Calculated properties

Calculations on an Al-on-Ge substitution (Al_Ge) in potassium gold germanide (K₄Au₇Ge₂) (R-3m) (1-in-4 replacement) with PBEsol yield a density of states within about 0.4 eV of the Fermi energy of 0.246 states/eV per atom.
Calculations on orthorhombic Cu2GeSe3 (Imm2) with vdW-DF-cx yield a density of states within about 0.4 eV of the Fermi energy of 0.192 states/eV per atom.
Calculations on a neutral Fe-on-Co antisite in FeCoSi (P-62m) (27-atom cell) with LDA yield a density of states within about 0.4 eV of the Fermi energy of 1.026 states/eV per atom, a spin polarization around the Fermi energy of -47.53 %, a total spin moment per cell of 24.29 μB and a largest local spin magnetic moment μ_spin of 2.193 μB.
Calculations on a Sb-on-Al substitution (Sb_Al) in C38-type AlGeMn (1-in-8 replacement) with rVV10 yield a density of states within about 0.4 eV of the Fermi energy of 0.629 states/eV per atom, a spin polarization around the Fermi energy of -20.29 %, a total spin moment per cell of 15.47 μB and a largest local spin magnetic moment μ_spin of 2.044 μB.
With HSE06+D3(BJ), we obtain for Bi substituting for Se (site 5 of 5) in Pt5S3Se5Te2 (P3m1) (20% Bi) a density of states within about 0.4 eV of the Fermi energy of 0.178 states/eV per atom.
With r2SCAN+rVV10, we obtain for Pb substituting for Bi in Ba5Bi2P (P-1) (1 in 8) a density of states within about 0.4 eV of the Fermi energy of 0.515 states/eV per atom.
With r2SCAN+rVV10, we obtain for a Ni-on-Pt substitution (Ni_Pt) (4-fold site) in strontium ruthenium platinum germanide (Sr₂RuPt₃Ge₄) (P-4m2) (1-in-9 replacement) a density of states within about 0.4 eV of the Fermi energy of 0.423 states/eV per atom.
With r²SCAN, we obtain for a neutral Y vacancy (V_Y) (next to 3 As and 3 Te) in As₃SeTe₄Y₈ (R-3m) (calculated in a cell of 32 atoms) a density of states within about 0.4 eV of the Fermi energy of 0.334 states/eV per atom.
With r2SCAN-L, we obtain for a neutral Nb vacancy (site 1 of 4) in TaNb7P8 (Cmm2) (32-atom cell) a density of states within about 0.4 eV of the Fermi energy of 0.419 states/eV per atom.
Calculations on CoAl₅ intermetallic (P-3m1) with PBEsol yield a density of states within about 0.4 eV of the Fermi energy of 0.512 states/eV per atom, a spin polarization around the Fermi energy of -13.78 % and a largest local spin magnetic moment μ_spin of 0.542 μB.
With optPBE-vdW, we obtain for a neutral In vacancy (V_In) in SrAgIn₂ intermetallic (Cmcm) (calculated in a cell of 32 atoms) a density of states within about 0.4 eV of the Fermi energy of 0.437 states/eV per atom.
Calculations on neutral N at an interstitial site (Nᵢ) in Hf₃Co₂Zn₃ intermetallic (P31m) (calculated in a cell of 24 atoms) with r²SCAN yield a density of states within about 0.4 eV of the Fermi energy of 0.607 states/eV per atom.
Calculations on a neutral Al vacancy (V_Al) (next to 3 Al and 7 Mg) in BaMg₇Al₅ intermetallic (Cm) (calculated in a cell of 26 atoms) with MS0 yield a density of states within about 0.4 eV of the Fermi energy of 0.373 states/eV per atom.
With BEEF-vdW, we obtain for Sr2Pd3ZnAlGa3 (Cm) a density of states within about 0.4 eV of the Fermi energy of 0.520 states/eV per atom.
With PBEsol, we obtain for vanadium manganese oxide (V₃MnO₈) (C2) (remark: not the ground state) a density of states within about 0.4 eV of the Fermi energy of 0.344 states/eV per atom, a spin polarization around the Fermi energy of -28.68 % and a largest local spin magnetic moment μ_spin of 3.635 μB.
Calculations on Fe₅CoPt₄ intermetallic (Pmmm) with PBEsol yield a density of states within about 0.4 eV of the Fermi energy of 0.932 states/eV per atom, a spin polarization around the Fermi energy of -29.28 % and a largest local spin magnetic moment μ_spin of 2.886 μB.
Calculations on a neutral Zn-on-Sr antisite in SrY3Zn4 (P4/mmm) (32-atom cell) with HSE03 yield a density of states within about 0.4 eV of the Fermi energy of 0.653 states/eV per atom.
With PBEsol, we obtain for Co substituting for Ru in RuAgCuO4 (Imma) (1 in 4) (remark: doubtful: it relaxed to a cell whose proportions differ from the given one's by over 8%) a density of states within about 0.4 eV of the Fermi energy of 0.603 states/eV per atom, a spin polarization around the Fermi energy of -2.16 %, a total spin moment per cell of 0.637 μB and a largest local spin magnetic moment μ_spin of 0.680 μB.
Calculations on neutral O at an interstitial site (Oᵢ) in Pt₃Pd₃Zn intermetallic (P6₃/m) (calculated in a cell of 28 atoms) with HSE06 yield a density of states within about 0.4 eV of the Fermi energy of 0.816 states/eV per atom.
With MS2, we obtain for Sc substituting for Hf in HfZrCr4 (F-43m) (1 in 4) a density of states within about 0.4 eV of the Fermi energy of 0.878 states/eV per atom.
With MS-PBEl, we obtain for an Au-on-Rh substitution (Au_Rh) (site 2 of 2) in rhodium silicide (RhSi₂) (C2/m) (1-in-12 replacement) a density of states within about 0.4 eV of the Fermi energy of 0.225 states/eV per atom.
Calculations on a neutral Ag-on-Au antisite (next to 6 Ag, 4 Au and 2 Ga) in Au5Ag6Ga (C2/m) (36-atom cell) with PBEsol yield a density of states within about 0.4 eV of the Fermi energy of 0.289 states/eV per atom.
Calculations on a neutral Eu vacancy (V_Eu) (next to 3 Cu, 6 P and 3 Zn) in europium copper zinc phosphide (Eu₃Cu₂Zn₂P₄) (P-3m1) (calculated in a cell of 33 atoms) with PBEsol yield a density of states within about 0.4 eV of the Fermi energy of 1.817 states/eV per atom, a spin polarization around the Fermi energy of 96.94 %, a total spin moment per cell of 54.16 μB and a largest local spin magnetic moment μ_spin of 6.679 μB.
With vdW-DF3-opt2, we obtain for a Ga-on-Sn substitution (Ga_Sn) in La₆NOSn₂ (Fm-3m) (1-in-8 replacement) a density of states within about 0.4 eV of the Fermi energy of 0.725 states/eV per atom.
Calculations on an Ag-on-In substitution (Ag_In) (11-fold site) in BaAu₄In₆ intermetallic (P-6m2) (1-in-18 replacement) with r2SCAN+rVV10+SOC yield a density of states within about 0.4 eV of the Fermi energy of 0.338 states/eV per atom.
Calculations on Ta₄W₂Mo₃ intermetallic (P-3m1) with HSE06 yield a density of states within about 0.4 eV of the Fermi energy of 0.524 states/eV per atom.
With HISS, we obtain for Nb4Cu3 (Cmmm) a density of states within about 0.4 eV of the Fermi energy of 0.657 states/eV per atom.
Calculations on a neutral Ti vacancy (V_Ti) in Ti₂MoRh₉ intermetallic (P4/mmm) (calculated in a cell of 48 atoms) with r²SCAN yield a density of states within about 0.4 eV of the Fermi energy of 0.781 states/eV per atom.
Calculations on Mn substituting for Ni in Heusler LiNi2Ge (Fm-3m) (1 in 16) with PBEsol yield a density of states within about 0.4 eV of the Fermi energy of 0.602 states/eV per atom, a spin polarization around the Fermi energy of -6.75 %, a total spin moment per cell of 3.91 μB and a largest local spin magnetic moment μ_spin of 2.833 μB.
Calculations on a Fe-on-Al substitution (Fe_Al) (11-fold site) in delta-Al₃Pd₂ (P-3m1) (1-in-18 replacement) with r2SCAN+rVV10 yield a density of states within about 0.4 eV of the Fermi energy of 0.285 states/eV per atom, a spin polarization around the Fermi energy of -12.30 %, a total spin moment per cell of 3.596 μB and a largest local spin magnetic moment μ_spin of 3.441 μB.
With PBEsol, we obtain for Fe substituting for V (site 4 of 4) in V15Ru (Pm-3m) (1 in 30) a density of states within about 0.4 eV of the Fermi energy of 1.334 states/eV per atom.
Calculations on ScNbC2 (P63/mmc) with PBEsol yield a density of states within about 0.4 eV of the Fermi energy of 0.257 states/eV per atom.